Calculated properties

AlN by r2SCAN meta-GGA → E(NaCl-type) − E(this structure) 168 meV per atom